Calculations on Ni5ScSn5Zr4 (R3m, no. 160) with r2SCAN yield a scandium 3d density of states at the Fermi energy per eV per scandium atom of 0.91, a zirconium 4d density of states at the Fermi energy per eV per zirconium atom of 0.41, a nickel 3d density of states at the Fermi energy per eV per nickel atom of 0.15, a tin 5s density of states at the Fermi energy per eV per tin atom of 0.005 and a tin 5p density of states at the Fermi energy per eV per tin atom of 0.19.